DFT results

Crystal	Symmetry	Method	Result
Nb13Au3	Pmmm	DFT-r2SCAN	lightness (L*) 85; CIELAB a* (+ red, − green) 0.00; colour coordinate b* 2; C*_ab 2
Rb3GeSe3	C2/m	r2SCAN+rVV10	formation energy per atom -1.17 eV/atom
LaMgZn	Pmma	DFT-r2SCAN	nearest-neighbour Mg–Zn distance 2.83 Å; nearest-neighbour La–Zn distance 3.18 Å
NiNpMoO6	P-31c	r2SCAN+U	mean atoms-in-molecules (AIM) basin volume for Ni 8.6 Å3; mean atoms-in-molecules (AIM) basin volume for Np 13.9 Å3; mean atoms-in-molecules (AIM) basin volume for Mo 10.4 Å3; mean atoms-in-molecules (AIM) basin volume for O 12.0 Å3
BaLa2Ga6	P6/mmm	DFT-r2SCAN	per-atom electron population of the occupied Ga(4s) states 1.1; band center ε_4s − E_F of occupied Ga states -6.47 eV; per-atom electron population of the occupied Ga(4p) states 2.4; band center ε_4p − E_F of occupied Ga states -2.19 eV
C8H14N4O4S2Zn	C2/c	r2SCAN+rVV10	stiffness coefficient c11 24.2 GPa; stiffness coefficient c12 16.8 GPa; stiffness coefficient c13 13.4 GPa; stiffness coefficient c22 26.2 GPa; stiffness coefficient c23 15.3 GPa; stiffness coefficient c33 25.6 GPa
Y3Rh2	I4/mcm	DFT-r2SCAN	V/N 22.8 Å^3/atom
K3Sc2TiTe6	C2/m	r2SCAN+rVV10	n-type DOS effective mass 2.8 m₀; 300 K effective density of conduction-band states N_C 1.2e+20 cm^-3; energy separation to the next conduction band of the same spin 0.01 eV; hole mass 6.3 m₀; hole DOS mass m_dh 5.5 m₀; valence band effective density of states N_v at 300 K 3.2e+20 cm^-3